Relaxed structures from a DFT study of these cases:
- tetraisopropoxohafnium adsorbed on a full inhibitor layer of bis(dimethylamino)dimethylsilane (bound by SiMe2(NMe2)2 + H* → SiC4H12N* + C2H7N; 1.7 per nm²) on amorphous HfO2 with 6.7 OH per nm²
- the reaction O-H* + Hf(OiPr)4 → O-Hf(OiPr)3* + iPrOH (Hf(OiPr)4 = tetraisopropoxohafnium) at a full inhibitor layer of bis(dimethylamino)dimethylsilane (bound by SiMe2(NMe2)2 + H* → SiC4H12N* + C2H7N; 1.7 per nm²) on amorphous HfO2 with 6.7 OH per nm²
- the reaction O-[C4H12NSi]* + Hf(OiPr)4 → O-Hf(OiPr)3* + [C4H12NSi]OiPr (Hf(OiPr)4 = tetraisopropoxohafnium) at a full inhibitor layer of bis(dimethylamino)dimethylsilane (bound by SiMe2(NMe2)2 + H* → SiC4H12N* + C2H7N; 1.7 per nm²) on amorphous HfO2 with 6.7 OH per nm²
- tetraisopropoxohafnium adsorbed on a full inhibitor layer of bis(dimethylamino)dimethylsilane (bound by SiMe2(NMe2)2 + H* → SiC4H12N* + C2H7N; 1.7 per nm²), less one molecule per cell, on amorphous HfO2 with 6.7 OH per nm²
- the reaction O-H* + Hf(OiPr)4 → O-Hf(OiPr)3* + iPrOH (Hf(OiPr)4 = tetraisopropoxohafnium) at a full inhibitor layer of bis(dimethylamino)dimethylsilane (bound by SiMe2(NMe2)2 + H* → SiC4H12N* + C2H7N; 1.7 per nm²), less one molecule per cell, on amorphous HfO2 with 6.7 OH per nm²
- the reaction O-[C4H12NSi]* + Hf(OiPr)4 → O-Hf(OiPr)3* + [C4H12NSi]OiPr (Hf(OiPr)4 = tetraisopropoxohafnium) at a full inhibitor layer of bis(dimethylamino)dimethylsilane (bound by SiMe2(NMe2)2 + H* → SiC4H12N* + C2H7N; 1.7 per nm²), less one molecule per cell, on amorphous HfO2 with 6.7 OH per nm²

They can include metastable forms and reference structures, such as a clean host or a free molecule. Learned potentials proposed many of the starting structures, and made any amorphous part.

A slab (C8H36Hf28N2O63Si2), relaxed in r2SCAN+rVV10 with the first 49 atoms held:
139
Lattice="11.0452 0 0 -0.3012 10.8186 0 0 0 30" pbc="T T F"
H 3.936 6.808 6
O 4.147 7.473 6.655
H 0.503 1.544 7.021
H 2.618 3.776 7.005
O 1.034 0.885 7.479
O 1.971 3.436 7.627
H 6.892 8.544 7.691
O 1.544 9.102 7.87
O 9.528 8.735 8.066
Hf 3.057 7.979 8.209
H 4.377 10.627 8.22
O 2.018 6.307 8.3
O 4.565 9.685 8.312
O 6.901 8.257 8.61
Hf -0.088 9.996 8.559
O 10.165 4.413 8.75
Hf 2.333 1.742 8.914
O 4.261 1.958 8.916
Hf 1.026 4.792 8.981
H 6.879 6.044 8.958
O 9.872 0.572 9.287
O 6.962 5.309 9.578
O 7.571 2.533 9.751
Hf 8.725 8.243 9.782
O 1.72 0.124 9.932
Hf 5.617 9.168 10.042
O 1.548 3.061 10.13
Hf 8.717 4.309 10.109
O 3.958 7.954 10.117
Hf 5.618 2.347 10.356
O 9.403 6.454 10.389
O 10.53 9.066 10.431
O 5.564 0.263 10.567
Hf 8.797 1.012 10.78
O 7.66 9.826 10.836
O 0.983 5.385 10.872
O 5.046 4.194 10.951
O 6.887 7.56 10.973
O 9.74 2.813 11.216
Hf 6.206 5.764 11.69
O 1.466 8.172 11.661
Hf 0.733 10.249 11.7
Hf -0.152 6.857 11.828
Hf 0.517 3.438 11.92
O 7.726 4.499 11.956
O 4.279 2.079 12.061
O 6.846 1.814 12.203
Hf 3.387 7.977 12.179
O 5.192 9.052 12.168
O 9.965 0.172 12.264
O 4.179 6.118 12.343
O 0.994 1.488 12.352
O 2.79 10.185 12.548
Hf 5.151 0.298 12.633
O 10.292 5.038 12.599
Hf 7.384 8.703 12.738
Hf 4.038 3.971 12.813
O 9.409 8.101 12.79
O 2.075 3.958 13.151
O 6.749 6.896 13.464
O 6.694 10.465 13.483
Hf 7.491 3.143 13.595
O 5.804 4.29 13.609
O 0.457 9.911 13.731
O 0.384 6.876 13.915
Hf 10.794 1.066 13.996
O -0.058 3.157 14.227
O 3.02 8.121 14.239
O 8.867 1.74 14.271
O 4.445 0.099 14.53
Hf 10.237 5.158 14.585
Hf 10.16 8.603 14.742
O 8.292 4.713 14.817
O 7.945 8.773 14.833
Hf 2.255 10.086 14.765
H 5.788 4.919 14.913
O 3.874 2.803 14.99
Hf 7.908 0.147 15.134
O 1.568 1.221 15.092
O 6.559 1.885 15.06
Hf 1.882 3.326 15.124
O 3.23 5.224 15.053
Hf 7.441 6.721 15.368
Hf 1.94 6.804 15.361
O 9.627 10.525 15.395
O 9.478 6.85 15.627
O 0.763 5.048 15.826
O 5.871 5.378 15.832
O 1.003 8.627 15.858
Hf 4.892 1.402 16.012
O 6.237 10.77 16.707
O 3.116 10.727 16.775
Hf 4.198 4.826 16.853
O 6.711 7.67 16.983
H 6.136 9.841 16.984
O 2.43 3.608 17.209
O 2.969 6.598 17.171
O 5.032 2.934 17.429
H 1.709 4.167 17.53
H 7.646 4.587 17.535
H 6.131 7.173 17.576
H 8.163 2.915 17.662
H 0.117 9.976 17.738
H 3.011 7.392 17.77
H 0.732 0.881 17.885
H 5.724 3.056 18.163
C 7.961 3.821 18.245
Si 2.49 10.478 18.277
C 0.652 10.723 18.323
O 5.093 5.513 18.537
H 8.895 4.141 18.725
H 4.976 9.215 18.708
N 2.902 8.844 18.832
H 3.263 1.895 19.209
N 6.893 3.572 19.214
H 0.949 8.2 19.283
H 0.274 10.717 19.348
H 4.675 0.861 19.429
H 7.77 6.719 19.389
H 4.541 7.67 19.436
C 4.261 8.725 19.371
C 3.582 0.88 19.454
H 7.48 1.59 19.578
C 1.941 8.208 19.735
Si 6.017 5.007 19.772
H 2.24 7.17 19.914
C 7.255 2.505 20.139
C 7.221 6.343 20.257
H 4.357 9.174 20.37
H 3.272 0.66 20.481
H 8.143 2.753 20.739
H 6.704 7.195 20.706
H 1.879 8.708 20.714
H 6.429 2.291 20.816
H 4.323 3.633 20.945
H 7.948 5.976 20.988
C 4.952 4.488 21.207
H 4.288 5.315 21.473
H 5.528 4.229 22.098

A slab (C20H64Hf29N2O67Si2), relaxed in r2SCAN+rVV10 with the first 49 atoms held:
184
Lattice="11.0452 0 0 -0.3012 10.8186 0 0 0 35" pbc="T T F"
H 3.936 6.808 6
O 4.147 7.473 6.655
H 0.503 1.544 7.021
H 2.618 3.776 7.005
O 1.034 0.885 7.479
O 1.971 3.436 7.627
H 6.892 8.544 7.691
O 1.544 9.102 7.869
O 9.528 8.735 8.066
Hf 3.057 7.979 8.209
H 4.377 10.627 8.22
O 2.018 6.307 8.3
O 4.565 9.685 8.311
O 6.901 8.257 8.61
Hf -0.088 9.996 8.559
O 10.165 4.413 8.75
Hf 2.333 1.742 8.914
O 4.261 1.958 8.916
Hf 1.026 4.792 8.981
H 6.879 6.044 8.958
O 9.872 0.572 9.287
O 6.962 5.309 9.578
O 7.571 2.533 9.751
Hf 8.725 8.243 9.782
O 1.72 0.124 9.932
Hf 5.617 9.168 10.042
O 1.548 3.061 10.13
Hf 8.717 4.309 10.109
O 3.958 7.954 10.117
Hf 5.618 2.347 10.356
O 9.403 6.454 10.389
O 10.53 9.066 10.431
O 5.564 0.263 10.567
Hf 8.797 1.012 10.78
O 7.66 9.826 10.836
O 0.983 5.385 10.872
O 5.046 4.194 10.951
O 6.887 7.56 10.973
O 9.74 2.813 11.216
Hf 6.206 5.764 11.69
O 1.466 8.172 11.661
Hf 0.733 10.249 11.7
Hf -0.152 6.857 11.828
Hf 0.517 3.438 11.92
O 7.726 4.499 11.956
O 4.279 2.079 12.061
O 6.846 1.814 12.203
Hf 3.387 7.977 12.179
O 5.192 9.052 12.168
O 9.958 0.166 12.269
O 4.174 6.112 12.334
O 0.985 1.48 12.351
O 2.8 10.177 12.545
Hf 5.134 0.296 12.634
O 10.298 5.031 12.594
Hf 7.382 8.712 12.738
Hf 4.027 3.999 12.784
O 9.405 8.093 12.783
O 2.082 3.889 13.165
O 6.732 6.892 13.457
O 6.674 10.466 13.496
Hf 7.484 3.124 13.606
O 5.782 4.243 13.61
O 0.459 9.909 13.732
O 0.38 6.87 13.909
Hf 10.8 1.064 14.003
O -0.061 3.152 14.25
O 3.037 8.121 14.233
O 8.864 1.724 14.26
O 4.411 0.192 14.531
Hf 10.232 5.152 14.577
Hf 10.163 8.591 14.743
O 8.287 4.7 14.782
O 7.952 8.771 14.82
Hf 2.255 10.081 14.776
H 5.798 4.833 14.937
O 3.235 5.188 15.014
Hf 7.919 0.129 15.14
O 1.585 1.214 15.103
O 6.581 1.89 15.149
O 3.899 2.832 15.243
Hf 1.892 3.327 15.169
Hf 7.404 6.694 15.344
Hf 1.966 6.778 15.337
O 9.638 10.518 15.41
O 9.448 6.842 15.622
O 0.755 5.06 15.82
O 1.002 8.608 15.846
O 5.9 5.278 15.853
Hf 4.928 1.342 16.098
O 6.246 10.668 16.684
O 6.5 7.704 16.823
O 3.157 10.553 16.758
Hf 4.209 4.741 16.876
H 6.133 9.715 16.89
O 2.969 6.516 17.132
O 2.344 3.671 17.264
H 8.091 5.027 17.287
H 5.975 7.167 17.438
H 1.659 4.307 17.511
O 4.904 2.809 17.639
H 7.327 2.956 17.632
H 9.732 4.574 17.746
H 2.956 7.295 17.754
H 0.793 0.253 18.088
C 8.789 4.992 18.127
H 8.776 8.105 18.084
H 8.872 2.326 18.233
H 0.454 8.688 18.166
Si 2.8 10.266 18.34
C 7.929 2.806 18.529
O 5.124 5.509 18.483
H 8.955 5.994 18.509
H 1.863 1.548 18.625
H 5.108 2.853 18.602
C 1.618 0.491 18.767
H 0.942 7.135 18.841
N 2.469 8.585 18.778
H 8.717 9.707 18.827
C 1.061 8.221 18.937
C 8.684 8.633 19.034
H 5.172 10.047 18.972
H 6.562 8.52 19.075
H 4.957 0.891 19.209
H 7.382 2.157 19.209
N 8.181 4.126 19.157
C 4.341 10.671 19.305
H 4.32 8.109 19.702
C 7.393 8.262 19.747
H 9.537 8.384 19.67
H 1.276 0.339 19.795
H 0.186 4.939 19.935
H 3.058 6.91 19.898
C 3.25 7.985 19.861
H 0.685 8.514 19.928
O 7.345 6.881 20.02
Hf 6.141 5.278 20.122
H 10.302 1.963 20.22
O 5.561 3.297 20.334
H 4.193 10.473 20.368
H 3.419 1.599 20.644
H 10.194 6.232 20.563
Si 9.075 4.033 20.688
C 10.514 5.2 20.719
H 3.005 3.299 20.827
H 2.991 8.407 20.844
H 7.193 10.145 20.779
C 9.639 2.297 21.024
C 7.241 9.08 21.021
H 8.811 1.59 21.089
C 3.517 2.46 21.303
H 5.885 0.857 21.391
C 4.98 2.82 21.534
O 5.008 5.915 21.582
H 6.327 8.807 21.552
O 7.843 4.518 21.703
H 0.003 5.142 21.67
H 8.096 8.922 21.684
H 10.21 2.242 21.953
C 5.795 1.669 22.109
H 2.41 6.6 22.117
H 3.015 2.23 22.247
H 4.996 3.625 22.283
H 2.683 4.861 22.29
H 6.8 2.016 22.356
H 7.794 6.944 22.608
C 2.885 5.836 22.733
C 4.387 6.076 22.827
H 4.288 8.232 22.765
H 5.334 1.276 23.02
C 7.871 4.862 23.111
H 9.407 6.381 23.068
C 8.34 6.291 23.285
H 6.826 4.784 23.421
C 4.689 7.449 23.412
H 4.792 5.32 23.523
H 5.764 7.602 23.507
H 9.76 3.952 23.648
H 8.37 2.85 23.746
H 2.435 5.866 23.728
C 8.701 3.876 23.908
H 8.172 6.617 24.314
H 4.235 7.552 24.401
H 8.606 4.103 24.971

A slab (C13H45Hf29NO66Si), relaxed in r2SCAN+rVV10 with the first 49 atoms held:
155
Lattice="11.0452 0 0 -0.3012 10.8186 0 0 0 35" pbc="T T F"
H 3.936 6.808 6
O 4.147 7.473 6.655
H 0.503 1.544 7.021
H 2.618 3.776 7.005
O 1.034 0.885 7.479
O 1.971 3.436 7.627
H 6.892 8.544 7.691
O 1.544 9.102 7.869
O 9.528 8.735 8.066
Hf 3.057 7.979 8.209
H 4.377 10.627 8.22
O 2.018 6.307 8.3
O 4.565 9.685 8.311
O 6.901 8.257 8.61
Hf -0.088 9.996 8.559
O 10.165 4.413 8.75
Hf 2.333 1.742 8.914
O 4.261 1.958 8.916
Hf 1.026 4.792 8.981
H 6.879 6.044 8.958
O 9.872 0.572 9.287
O 6.962 5.309 9.578
O 7.571 2.533 9.751
Hf 8.725 8.243 9.782
O 1.72 0.124 9.932
Hf 5.617 9.168 10.042
O 1.548 3.061 10.13
Hf 8.717 4.309 10.109
O 3.958 7.954 10.117
Hf 5.618 2.347 10.356
O 9.403 6.454 10.389
O 10.53 9.066 10.431
O 5.564 0.263 10.567
Hf 8.797 1.012 10.78
O 7.66 9.826 10.836
O 0.983 5.385 10.872
O 5.046 4.194 10.951
O 6.887 7.56 10.973
O 9.74 2.813 11.216
Hf 6.206 5.764 11.69
O 1.466 8.172 11.661
Hf 0.733 10.249 11.7
Hf -0.152 6.857 11.828
Hf 0.517 3.438 11.92
O 7.726 4.499 11.956
O 4.279 2.079 12.061
O 6.846 1.814 12.203
Hf 3.387 7.977 12.179
O 5.192 9.052 12.168
O 9.978 0.176 12.258
O 1.003 1.496 12.36
O 4.185 6.125 12.355
Hf 5.156 0.298 12.63
O 10.293 5.041 12.605
O 2.785 10.19 12.552
Hf 7.385 8.707 12.74
Hf 4.044 3.947 12.832
O 9.407 8.109 12.785
O 2.072 4.001 13.151
O 6.756 6.898 13.47
O 6.701 10.471 13.484
Hf 7.498 3.155 13.582
O 5.814 4.308 13.618
O 0.455 9.917 13.735
O 0.366 6.896 13.92
Hf 10.797 1.073 14.001
O -0.051 3.162 14.23
O 3.006 8.119 14.234
O 8.868 1.741 14.251
O 4.46 0.059 14.532
Hf 10.239 5.166 14.591
Hf 10.149 8.609 14.742
O 3.87 2.757 14.831
O 8.292 4.715 14.822
O 7.952 8.782 14.832
Hf 2.25 10.088 14.765
O 6.561 1.899 15.042
H 5.791 4.891 14.972
Hf 7.909 0.156 15.14
O 1.565 1.231 15.112
Hf 1.885 3.345 15.117
O 3.228 5.207 15.122
Hf 7.428 6.719 15.369
Hf 1.928 6.814 15.366
O 9.629 10.534 15.403
O 9.465 6.858 15.639
O 0.782 5.057 15.803
Hf 4.881 1.432 15.944
O 5.879 5.362 15.882
O 1.002 8.642 15.869
O 6.193 10.768 16.669
H 8.446 2.994 16.762
O 3.121 10.791 16.781
Hf 4.185 4.924 16.925
O 6.622 7.733 16.915
H 6.057 9.833 16.911
O 2.999 6.712 17.142
O 2.532 3.552 17.186
O 5.097 2.978 17.421
H 9.778 2.047 17.467
H 6.033 7.266 17.522
H 0.118 10.39 17.638
C 8.778 2.45 17.651
H 3.018 7.505 17.744
H 8.098 1.611 17.833
H 2.698 2.798 17.759
H 9.397 5.158 17.786
H 5.955 3.084 17.872
H 0.906 1.213 18.021
C 1.014 0.169 18.332
Si 2.514 10.542 18.287
H 10.747 4.225 18.442
H 9.164 7.956 18.41
C 9.725 4.559 18.642
O 5.006 5.617 18.603
C 8.785 3.384 18.849
H 0.745 8.285 18.783
N 2.761 8.878 18.835
O 7.461 3.85 19.082
H 4.838 9.1 19.13
H 6.992 8.763 19.22
H 9.35 9.513 19.238
H 0.594 0.073 19.337
H 3.542 1.891 19.35
C 9.092 8.461 19.376
H 4.819 0.698 19.455
C 3.734 0.825 19.497
H 9.737 5.21 19.519
C 1.603 8.223 19.452
H 1.826 7.163 19.616
C 3.974 8.651 19.626
H 9.101 2.821 19.739
H 4.162 7.577 19.707
Hf 6.414 5.309 19.873
C 7.694 8.321 19.94
O 7.379 6.951 20.071
H 9.815 8.012 20.063
H 1.329 8.664 20.421
H 3.415 0.587 20.516
H 3.905 9.07 20.64
H 3.231 3.853 20.855
H 7.702 10.081 21.197
C 7.535 9.005 21.288
O 5.631 4.788 21.554
H 3.072 5.462 21.576
H 6.53 8.84 21.683
H 4.976 2.223 21.801
C 3.278 4.412 21.794
H 8.253 8.599 22.004
C 4.656 4.258 22.418
H 2.499 4.035 22.46
C 4.989 2.807 22.725
H 5.982 2.73 23.168
H 4.264 2.376 23.419
H 4.69 4.838 23.352

A molecule (C7H19NOSi), relaxed in r2SCAN+rVV10:
29
C7H19NOSi
Si 1.015 -0.007 0.278
C 2.393 -1.193 0.665
H 2.245 -2.149 0.161
H 3.358 -0.793 0.347
H 2.443 -1.393 1.738
C 1.313 1.663 1.053
H 2.214 2.145 0.668
H 1.443 1.537 2.131
H 0.477 2.349 0.901
C 0.869 1.449 -2.148
N 0.781 0.212 -1.41
C 0.497 -0.93 -2.254
H 1.077 2.285 -1.482
H -0.07 1.665 -2.677
H 1.666 1.414 -2.904
H 0.403 -1.837 -1.655
H 1.289 -1.093 -2.999
H -0.446 -0.796 -2.801
C -2.544 -1.268 0.285
C -1.62 -0.193 0.825
C -2.063 0.32 2.184
O -0.306 -0.744 0.942
H -2.556 -2.121 0.967
H -2.2 -1.612 -0.69
H -3.562 -0.89 0.182
H -1.6 0.645 0.111
H -3.066 0.747 2.131
H -1.379 1.087 2.549
H -2.072 -0.501 2.903

A slab (C16H53Hf29NO67Si), relaxed in r2SCAN+rVV10 with the first 49 atoms held:
167
Lattice="11.0452 0 0 -0.3012 10.8186 0 0 0 32.5" pbc="T T F"
H 3.936 6.808 6
O 4.147 7.473 6.655
H 0.503 1.544 7.021
H 2.618 3.776 7.005
O 1.034 0.885 7.479
O 1.971 3.436 7.627
H 6.892 8.544 7.691
O 1.544 9.102 7.869
O 9.528 8.735 8.066
Hf 3.057 7.979 8.209
H 4.377 10.627 8.22
O 2.018 6.307 8.3
O 4.565 9.685 8.312
O 6.901 8.257 8.61
Hf -0.088 9.996 8.559
O 10.165 4.413 8.75
Hf 2.333 1.742 8.914
O 4.261 1.958 8.916
Hf 1.026 4.792 8.981
H 6.879 6.044 8.958
O 9.872 0.572 9.287
O 6.962 5.309 9.578
O 7.571 2.533 9.751
Hf 8.725 8.243 9.782
O 1.72 0.124 9.932
Hf 5.617 9.168 10.042
O 1.548 3.061 10.13
Hf 8.717 4.309 10.109
O 3.958 7.954 10.117
Hf 5.618 2.347 10.356
O 9.403 6.454 10.389
O 10.53 9.066 10.431
O 5.564 0.263 10.567
Hf 8.797 1.012 10.78
O 7.66 9.826 10.836
O 0.983 5.385 10.872
O 5.046 4.194 10.951
O 6.887 7.56 10.973
O 9.74 2.813 11.216
Hf 6.206 5.764 11.69
O 1.466 8.172 11.661
Hf 0.733 10.249 11.7
Hf -0.152 6.857 11.828
Hf 0.517 3.438 11.92
O 7.726 4.499 11.956
O 4.279 2.079 12.061
O 6.846 1.814 12.203
Hf 3.387 7.977 12.179
O 5.192 9.052 12.168
O 9.973 0.191 12.268
O 1.009 1.496 12.379
O 4.177 6.129 12.351
Hf 5.175 0.311 12.647
O 10.287 5.038 12.598
O 2.777 10.187 12.568
Hf 4.034 3.952 12.822
O 9.403 8.111 12.798
Hf 7.376 8.692 12.753
O 2.057 4.033 13.147
O 6.748 6.893 13.474
O 6.705 10.464 13.498
Hf 7.5 3.163 13.575
O 5.814 4.321 13.59
O 0.444 9.922 13.731
O 0.381 6.888 13.911
Hf 10.788 1.071 14.016
O -0.057 3.156 14.231
O 3.011 8.108 14.24
O 8.857 1.733 14.307
O 4.46 0.046 14.557
Hf 10.241 5.164 14.583
Hf 10.144 8.606 14.749
Hf 2.255 10.052 14.719
O 3.853 2.786 14.762
O 8.294 4.71 14.832
O 6.513 1.91 14.938
H 5.744 4.924 14.942
O 7.928 8.766 14.865
Hf 1.877 3.358 15.117
O 3.215 5.223 15.135
Hf 7.888 0.144 15.168
O 1.563 1.223 15.158
Hf 7.452 6.683 15.393
Hf 1.913 6.813 15.381
O 9.611 10.524 15.414
O 9.492 6.848 15.624
O 0.765 5.062 15.812
O 0.998 8.647 15.844
Hf 4.881 1.511 15.912
O 5.837 5.377 15.856
O 6.503 0.197 16.73
O 3.35 0.039 16.843
H 2.567 0.623 16.937
Hf 4.167 4.9 16.93
O 2.546 3.532 17.138
O 6.879 7.48 17.116
O 2.977 6.679 17.183
O 5.072 2.989 17.383
H 5.945 10.42 17.455
H 8.478 3.756 17.633
H 0.348 1.86 17.701
H 6.224 7.067 17.693
H 2.545 2.768 17.767
H 2.869 7.331 17.904
H 5.892 3.158 17.966
H 7.742 5.327 17.999
H 0.47 6.525 18.21
H 10.628 8.052 18.323
C 8.077 4.385 18.437
H 7.367 9.367 18.464
H -0.202 10.371 18.484
O 2.088 1.335 18.642
C 0.69 1.615 18.721
O 5.015 5.559 18.657
C 0.09 7.281 18.903
O 2.104 8.637 18.93
H 7.949 1.875 19.078
N 6.959 3.713 19.101
H 8.892 4.615 19.136
O 4.83 10.19 19.087
Hf 2.858 10.438 19.099
C 10.97 0.383 19.174
H 9.895 0.576 19.187
H 0.933 3.709 19.188
C 7.15 9.603 19.506
C 0.45 2.825 19.608
H 10.399 6.798 19.552
H 5.453 8.297 19.582
H 10.425 3.028 19.689
C 1.21 7.868 19.747
H 7.396 10.644 19.719
C 7.397 2.504 19.784
H 2.41 6.072 19.754
Si 5.779 4.789 19.865
C 5.694 9.334 19.853
H 6.539 1.929 20.133
H 7.798 8.97 20.116
H 0.231 0.087 20.182
H 4.124 2.97 20.183
H 7.307 6.658 20.374
C 1.999 6.788 20.469
H 0.776 8.548 20.49
H 0.848 2.647 20.607
H 8.061 2.709 20.638
C 4.589 3.724 20.826
C 6.669 5.997 20.966
H 2.83 7.227 21.026
O 2.554 10.614 20.991
H 3.786 4.354 21.219
H 1.356 6.245 21.167
C 5.467 9.523 21.345
H 5.966 6.621 21.521
H 4.469 9.201 21.64
H 5.577 10.58 21.604
H 5.053 3.212 21.673
H 7.3 5.477 21.692
H 6.202 8.952 21.913
H 2.539 2.146 22.141
C 2.774 0.014 22.375
H 1.016 1.265 22.365
C 2.062 1.323 22.674
H 0.748 9.578 22.693
H 3.8 0.082 22.764
H 2.292 8.721 22.816
C 1.78 9.656 23.046
H 2.093 1.536 23.745
H 1.764 9.786 24.13

A slab (C16H53Hf29NO67Si), relaxed in r2SCAN+rVV10 with the first 49 atoms held:
167
Lattice="11.0452 0 0 -0.3012 10.8186 0 0 0 32.5" pbc="T T F"
H 3.936 6.808 6
O 4.147 7.473 6.655
H 0.503 1.544 7.021
H 2.618 3.776 7.005
O 1.034 0.885 7.479
O 1.971 3.436 7.627
H 6.892 8.544 7.691
O 1.544 9.102 7.869
O 9.528 8.735 8.066
Hf 3.057 7.979 8.209
H 4.377 10.627 8.22
O 2.018 6.307 8.3
O 4.565 9.685 8.312
O 6.901 8.257 8.61
Hf -0.088 9.996 8.559
O 10.165 4.413 8.75
Hf 2.333 1.742 8.914
O 4.261 1.958 8.916
Hf 1.026 4.792 8.981
H 6.879 6.044 8.958
O 9.872 0.572 9.287
O 6.962 5.309 9.578
O 7.571 2.533 9.751
Hf 8.725 8.243 9.782
O 1.72 0.124 9.932
Hf 5.617 9.168 10.042
O 1.548 3.061 10.13
Hf 8.717 4.309 10.109
O 3.958 7.954 10.117
Hf 5.618 2.347 10.356
O 9.403 6.454 10.389
O 10.53 9.066 10.431
O 5.564 0.263 10.567
Hf 8.797 1.012 10.78
O 7.66 9.826 10.836
O 0.983 5.385 10.872
O 5.046 4.194 10.951
O 6.887 7.56 10.973
O 9.74 2.813 11.216
Hf 6.206 5.764 11.69
O 1.466 8.172 11.661
Hf 0.733 10.249 11.7
Hf -0.152 6.857 11.828
Hf 0.517 3.438 11.92
O 7.726 4.499 11.956
O 4.279 2.079 12.061
O 6.846 1.814 12.203
Hf 3.387 7.977 12.179
O 5.192 9.052 12.168
O 9.969 0.17 12.254
O 0.992 1.492 12.343
O 4.174 6.117 12.35
O 2.793 10.189 12.542
Hf 5.146 0.293 12.633
O 10.294 5.043 12.601
Hf 7.382 8.705 12.741
Hf 4.039 3.963 12.811
O 9.411 8.098 12.786
O 2.075 3.964 13.167
O 6.747 6.893 13.465
O 6.697 10.47 13.482
Hf 7.493 3.14 13.596
O 5.802 4.295 13.605
O 0.455 9.915 13.732
O 0.394 6.874 13.922
Hf 10.785 1.07 13.984
O -0.058 3.164 14.223
O 3.009 8.12 14.246
O 8.864 1.742 14.264
O 4.463 0.067 14.536
Hf 10.236 5.155 14.588
Hf 10.15 8.604 14.735
O 8.298 4.707 14.808
O 7.945 8.772 14.826
Hf 2.249 10.106 14.781
H 5.809 4.876 14.909
O 3.872 2.809 14.977
Hf 7.897 0.152 15.14
O 1.55 1.244 15.067
O 6.56 1.906 15.069
Hf 1.878 3.329 15.125
O 3.214 5.221 15.113
Hf 7.436 6.71 15.364
Hf 1.923 6.832 15.372
O 9.614 10.524 15.367
O 9.471 6.851 15.619
O 0.76 5.047 15.843
O 5.905 5.315 15.843
O 0.985 8.633 15.869
Hf 4.886 1.39 16.007
O 3.326 0.025 16.702
O 6.196 10.754 16.682
Hf 4.242 4.812 16.865
O 6.628 7.699 16.906
H 6.08 9.828 16.967
O 2.974 6.573 17.188
H 2.625 0.325 17.319
O 2.362 3.662 17.331
H -0.101 10.508 17.252
H 1.664 4.338 17.43
O 4.876 2.87 17.494
H 6.083 7.203 17.532
H 9.776 1.647 17.565
H 7.202 4.06 17.946
H 10.129 5.555 17.96
H 3.125 7.121 17.961
C 0.152 0.164 18.234
H 9.03 0.2 18.285
O 1.222 1.106 18.289
C 9.872 0.895 18.357
H 4.543 2.715 18.428
O 5.055 5.6 18.507
H 7.339 2.523 18.799
H 10.099 7.081 18.842
C 7.532 3.603 18.879
H 8.62 3.732 18.963
C 10.221 6.002 18.951
H 1.301 6.203 18.974
H 0.946 9.347 19.109
H 4.088 10.741 19.092
H 9.8 1.409 19.321
H 7.565 7.285 19.313
H 10.235 9.233 19.307
C 0.037 9.922 19.305
Hf 1.771 2.61 19.421
O 0.784 4.292 19.473
H 9.417 5.626 19.587
C 0.528 5.68 19.558
O 3.723 2.422 19.758
Si 5.841 5.583 19.938
N 6.839 4.172 20.021
C 6.829 7.164 20.109
H 6.179 8.045 20.091
C 4.295 0.105 20.165
H 5.61 1.807 20.195
H 0.115 10.385 20.291
C 4.59 1.556 20.509
H 2.975 10.665 20.471
H 4.689 10.263 20.688
C 0.616 6.141 21.003
O 1.075 1.984 21.115
H 0.466 7.221 21.069
H 7.365 7.171 21.064
H 3.887 4.731 21.196
C 7.431 3.75 21.271
C 4.577 5.569 21.313
H 3.999 6.497 21.258
H 7.429 2.654 21.359
H 8.481 4.075 21.365
H 1.59 5.899 21.431
H -0.157 5.648 21.599
H 9.767 0.86 21.669
H 10.594 3.199 21.713
C 4.445 1.824 21.994
C 0.176 2.396 22.127
H 6.879 4.149 22.123
H 4.662 2.867 22.223
H 3.426 1.597 22.313
H 5.008 5.521 22.315
C 10.331 1.231 22.527
H 5.137 1.196 22.558
H 10.939 0.412 22.919
H 1.607 3.762 22.991
H 9.621 1.537 23.299
C 0.952 2.949 23.311
H 1.566 2.167 23.762
H 0.27 3.334 24.072
